Computed values

[r²SCAN] CaPd2As2 (space group I4/mmm), -1.5% biaxial strain in the (001) plane: minimum optical phonon frequency ω_min at the Γ point (imaginary modes negative) = 60.90 cm⁻¹